Simulation summary

With r²SCAN, we obtain for the (1-11) surface of triclinic V9O17 (space group P-1) (top layer O, then 2 O and 2 V and, on the other side, top layer O, then 2 O and V) a mean surface energy of 1.14 J/m² and a mean tensile surface stress averaged over directions of 0.5 N/m.